{"compound": "ordered W0.25Mo0.75S1.5Te0.5", "space_group": "Pm, #6", "system": "neutral H interstitial defect, 24-atom cell", "method": "r2SCAN+SOC", "computed largest Eg near the Fermi energy [eV]": 0.556, "computed energy gap between occupied and unoccupied states [eV]": 0.000}
{"compound": "(100)-oriented ordered Sn0.25Si0.75 surface", "space_group": "Pmmn, #59", "system": "10.1 Å film, hydrogen-capped", "method": "GGA-PBEsol", "CBM depth below vacuum [eV]": 3.62}
{"compound": "Bi3AgO4Br2", "space_group": "Amm2, #38", "system": "neutral O-site vacancy, 30-atom cell, from the pure elements", "method": "MACE-MPA-0 (machine-learned potential)", "formation energy E_f [eV]": 2.84}
{"compound": "KGeVCl6", "space_group": "P312, #149", "method": "GGA-PBEsol", "computed largest Eg near the Fermi energy [eV]": 1.353, "computed energy gap between occupied and unoccupied states [eV]": 0.188}